{"formula": "monoclinic Rb2LaBiS4", "sg": "P2/m, No. 10", "xc": "optB86b-vdW", "remark": "doubtful: it includes the strain energy of another functional's geometry", "formation energy [eV per atom]": -1.51}
{"formula": "cubic ZrIr3B", "sg": "Pm-3m, No. 221", "xc": "r2SCAN", "remark": "doubtful: it includes the strain energy of another functional's geometry", "formation energy [eV per atom]": -0.63}
{"formula": "HfRhIn5", "sg": "P4/mmm", "xc": "MS1", "remark": "doubtful: it includes the strain energy of another functional's geometry", "formation energy [eV per atom]": -0.28}
{"formula": "monoclinic Bi4S2TeSeCl4", "sg": "Cm, No. 8", "xc": "LDA", "remark": "doubtful: it includes the strain energy of another functional's geometry", "formation energy [eV per atom]": -0.70}